Computed values

With hybrid DFT (HSE06), we obtain for In on Hf's site next to Lu on Hf's site in monoclinic HfO2 (P21/c) (charge -1, spin 1/2, about C1 symmetry, nucleus: Hf with 7 O at 2.05 to 2.21 Å, 2.1 Å from the atom with the most spin) (remark: this charge is never the stable one; the isotropic part lacks core polarization) a smallest-magnitude principal value of the ¹⁷⁷Hf hyperfine tensor of -20.3 MHz, a ¹⁷⁷Hf HFC principal value A$_{ii}$ (second largest in magnitude) of -21.5 MHz and a principal component of A(¹⁷⁷Hf) with the largest absolute value of -23.4 MHz.